Simulation summary

Task: estimate the PET-OMAD-S (machine-learned potential) result for SbSe3 (P4/mmm, #123).
Answer: lowest zone-centre optic mode frequency (negative when imaginary) 42.36 cm^-1

Task: estimate the r²SCAN result for Y2Sc2GaN5 (R3m).
Answer: hole effective mass (harmonic mean over directions) 0.576 m0

Q: What does PBE+U give for YMnNbO6 (P312, #149)?
A: The net magnetic moment μ is 0.33 μ_B/atom.

Task: estimate the r²SCAN result for cubic potassium hexabromorhenate(IV) (+2.4% (001) biaxial strain, out-of-plane dimension fixed) (remark: not the ground state).
Answer: calculated energy band gap 1.65 eV

Q: What does GGA-PBE give for Ta2W3MoN6 (P3m1, #156) ((11-20) biaxial strain, ε = +2%)?
A: The V/N is 12.5 Å^3/atom.

Task: estimate the GGA-PBEsol result for TiTaO4 (Cmmm, #65).
Answer: E_f -2.94 eV atom⁻¹

Q: What does r²SCAN give for Ag2CuSn (Pm) (+2.4% biaxial strain in the (001) plane)?
A: The V/N is 17.6 Å^3/atom.

Q: What does GFN1-xTB (tight binding) give for CuI2 (P4/mmm)?
A: The V/N is 37.2 Å^3/atom.